Simulation summary

Crystal, Symmetry, Functional, Heat of formation [eV per atom]
Ba3Ca3BiSb2H3, #155, HSE06, -0.92
ZrAgGa, #12, r2SCAN+D3(BJ)-ATM, -0.35
RbVN2, #227, PET-OMAD-S (machine-learned potential), -0.89
InAl3NAs3, #156, PBEsol, -0.19
L12 AuNi3, -, r²SCAN, 0.12
Zn3Se2Te, #119, PET-OMat-S+D3(BJ) (machine-learned potential), -0.55
Sc3VN4, #65, HSE06, -1.88
AgAlS2, #156, RPA@r2SCAN, -0.97